Within DFT-PBEsol, rhombohedral SrZrNi2Sb2 (#160) is found to have a formation enthalpy of -0.71 eV/atom.
Within PET-MAD-S 1.6+D3(BJ) (machine-learned potential), tetragonal Li2MgHgF6 (#123) is found to have a formation enthalpy of -2.51 eV/atom.